{"compound": "gaseous SiMe3(vinyl)", "method": "PBE0-D3(BJ)", "dipole moment of the molecule, μ [D]": 0.17, "ε_HOMO [eV]": -7.61, "computed energy difference between the LUMO and the HOMO [eV]": 7.38, "E_ZPE [kJ mol⁻¹]": 402.2, "standard molar entropy at 298 K [J/(mol K)]": 394, "harmonic IR peak position of the most intense band [cm^-1]": 856}
{"compound": "beryllium–lead neutral-atom pair in isolation", "system": "lowest electronic state found, positive if the Pb end is positive", "method": "scalar-relativistic r²SCAN", "dipole moment at a separation of 1 Å [D]": 0.58, "dipole moment at a separation of 1.1 Å [D]": 0.72, "dipole moment at a separation of 1.2 Å [D]": 0.72, "dipole moment at a separation of 1.3 Å [D]": 0.56, "dipole moment at a separation of 1.4 Å [D]": 0.62, "dipole moment at a separation of 1.5 Å [D]": 0.31}
{"compound": "gaseous Al(C5Me5)Me2", "system": "name: dimethyl(pentamethylcyclopentadienyl)aluminium", "method": "ωB97M-V without VV10//ωB97X-D3(BJ)", "permanent dipole moment (PDM) [D]": 1.89}
{"compound": "gaseous BiH2(NEtMe)", "method": "PBE0-D3(BJ)", "dipole moment of the molecule, μ [D]": 0.98, "ε_HOMO [eV]": -6.13, "computed energy difference between the LUMO and the HOMO [eV]": 5.44, "E_ZPE [kJ mol⁻¹]": 321.0, "standard molar entropy at 298 K [J/(mol K)]": 382, "harmonic IR peak position of the most intense band [cm^-1]": 1741}
{"compound": "an isolated pair of neutral F and Ar atoms", "system": "lowest electronic state found, positive if the Ar end is positive", "method": "scalar-relativistic r²SCAN", "dipole moment at a separation of 2.4 Å [D]": 0.92}
{"compound": "gaseous CCl3O", "system": "name: trichloromethoxy radical", "method": "ωB97M-V without VV10//ωB97X-D3(BJ)", "permanent dipole moment (PDM) [D]": 0.79}
{"compound": "an isolated pair of neutral Co and Au atoms", "system": "lowest electronic state found, positive if the Au end is positive", "method": "scalar-relativistic r²SCAN", "dipole moment at a separation of 0.8 Å [D]": 0.87, "dipole moment at a separation of 0.9 Å [D]": 1.17, "dipole moment at a separation of 1 Å [D]": 2.74, "dipole moment at a separation of 1.1 Å [D]": 2.15, "dipole moment at a separation of 1.2 Å [D]": 0.02, "dipole moment at a separation of 1.3 Å [D]": 1.44}
{"compound": "gaseous Sn(Me)3(OH)", "system": "from the crystal with space group P21, an ordered model of a disordered crystal", "method": "rev-vdW-DF2", "magnitude of the molecular dipole [D]": 2.22, "smallest harmonic vibrational wavenumber ν̃_min [cm^-1]": 22}
{"compound": "gaseous SnH3(SH)", "method": "PBE0-D3(BJ)", "dipole moment of the molecule, μ [D]": 1.50, "ε_HOMO [eV]": -7.29, "computed energy difference between the LUMO and the HOMO [eV]": 6.51, "E_ZPE [kJ mol⁻¹]": 76.3, "standard molar entropy at 298 K [J/(mol K)]": 301, "harmonic IR peak position of the most intense band [cm^-1]": 1945}
{"compound": "an isolated pair of neutral Zn and In atoms", "system": "lowest electronic state found, positive if the In end is positive", "method": "scalar-relativistic r²SCAN", "dipole moment at a separation of 0.3 Å [D]": -1.37, "dipole moment at a separation of 0.35 Å [D]": 0.53, "dipole moment at a separation of 0.4 Å [D]": -0.48, "dipole moment at a separation of 0.45 Å [D]": -0.11, "dipole moment at a separation of 0.5 Å [D]": -1.24, "dipole moment at a separation of 0.6 Å [D]": -1.79}
{"compound": "gaseous W(nPr)F5", "method": "PBE0-D3(BJ)", "dipole moment of the molecule, μ [D]": 2.57, "ε_HOMO [eV]": -8.94, "computed energy difference between the LUMO and the HOMO [eV]": 5.04, "E_ZPE [kJ mol⁻¹]": 276.6, "standard molar entropy at 298 K [J/(mol K)]": 453, "harmonic IR peak position of the most intense band [cm^-1]": 699}
{"compound": "gallium–molybdenum neutral-atom pair in isolation", "system": "lowest electronic state found, positive if the Mo end is positive", "method": "scalar-relativistic r²SCAN", "dipole moment at a separation of 0.3 Å [D]": -1.66, "dipole moment at a separation of 0.35 Å [D]": -1.12, "dipole moment at a separation of 0.4 Å [D]": 0.36, "dipole moment at a separation of 0.45 Å [D]": 0.46, "dipole moment at a separation of 0.5 Å [D]": 3.27, "dipole moment at a separation of 0.6 Å [D]": 3.85}
{"compound": "gaseous B(NCO)3", "system": "name: tris(isocyanato)borane", "method": "ωB97M-V without VV10//ωB97X-D3(BJ)", "permanent dipole moment (PDM) [D]": 0.00}
{"compound": "gaseous AsCl2", "method": "PBE0-D3(BJ)", "dipole moment of the molecule, μ [D]": 1.55, "ε_HOMO [eV]": -6.62, "computed energy difference between the LUMO and the HOMO [eV]": 3.27, "E_ZPE [kJ mol⁻¹]": 5.9, "standard molar entropy at 298 K [J/(mol K)]": 300, "harmonic IR peak position of the most intense band [cm^-1]": 402}
{"compound": "gaseous HfCpF3", "method": "PBE0-D3(BJ)", "dipole moment of the molecule, μ [D]": 3.38, "ε_HOMO [eV]": -7.94, "computed energy difference between the LUMO and the HOMO [eV]": 7.30, "E_ZPE [kJ mol⁻¹]": 237.3, "standard molar entropy at 298 K [J/(mol K)]": 393, "harmonic IR peak position of the most intense band [cm^-1]": 620}
{"compound": "strontium–gold neutral-atom pair in isolation", "system": "lowest electronic state found, positive if the Au end is positive", "method": "scalar-relativistic r²SCAN", "dipole moment at a separation of 2.4 Å [D]": -1.98}
{"compound": "gaseous NbI5", "system": "name: niobium pentaiodide", "method": "ωB97M-V without VV10//ωB97X-D3(BJ)", "permanent dipole moment (PDM) [D]": 0.02}
{"compound": "gaseous Mo(C2H4)", "system": "name: (ethylene)molybdenum", "method": "ωB97M-V without VV10//ωB97X-D3(BJ)", "permanent dipole moment (PDM) [D]": 2.96}
{"compound": "gaseous RuH(OSiH3)(acac)2(CO)", "system": "acac: acetylacetonate", "method": "ωB97X-D3(BJ)", "remark": "a species has a lower, rearranged form", "electric dipole magnitude [D]": 1.74}
{"compound": "an isolated pair of neutral P and Ba atoms", "system": "lowest electronic state found, positive if the Ba end is positive", "method": "scalar-relativistic r²SCAN", "dipole moment at a separation of 2 Å [D]": 5.28, "dipole moment at a separation of 2.2 Å [D]": 7.26, "dipole moment at a separation of 2.4 Å [D]": 8.98}
{"compound": "gaseous B(SiMe3)Cl2", "method": "PBE0-D3(BJ)", "dipole moment of the molecule, μ [D]": 1.53, "ε_HOMO [eV]": -7.68, "computed energy difference between the LUMO and the HOMO [eV]": 5.80, "E_ZPE [kJ mol⁻¹]": 308.9, "standard molar entropy at 298 K [J/(mol K)]": 446, "harmonic IR peak position of the most intense band [cm^-1]": 909}
{"compound": "germanium–rubidium neutral-atom pair in isolation", "system": "lowest electronic state found, positive if the Rb end is positive", "method": "scalar-relativistic r²SCAN", "dipole moment at a separation of 2.2 Å [D]": 4.66, "dipole moment at a separation of 2.4 Å [D]": 6.42, "dipole moment at a separation of 2.6 Å [D]": 7.62}
{"compound": "gaseous FeBr(CO)2", "system": "name: bromodicarbonyliron", "method": "ωB97M-V without VV10//ωB97X-D3(BJ)", "remark": "a ground state's spin is unsure", "permanent dipole moment (PDM) [D]": 4.41}
{"compound": "gaseous Ti(NMe2)4(thf)", "system": "thf: tetrahydrofuran", "method": "PBE0-D3(BJ)", "dipole moment of the molecule, μ [D]": 1.35, "ε_HOMO [eV]": -5.78, "computed energy difference between the LUMO and the HOMO [eV]": 5.35, "E_ZPE [kJ mol⁻¹]": 1166.7, "standard molar entropy at 298 K [J/(mol K)]": 741, "harmonic IR peak position of the most intense band [cm^-1]": 2966}